Computed values

With r²SCAN, we obtain for AlLi<sub>3</sub>GeO<sub>5</sub> (No. 33) a closest Ge–O contact distance of 1.72 Å, a closest Al–O contact distance of 1.76 Å and a closest Li–O contact distance of 1.88 Å.